{"formula": "OH/H-terminated Si(100)-(2×1) (one of each per dimer, all OH on the same side of the dimer row)", "case": "intact adsorbed EtOH, coverage 0.85 per nm²", "xc": "r²SCAN on r²SCAN+rVV10 geometries", "adsorbate-induced VL shift vs. the surface before adsorption [eV]": 0.11}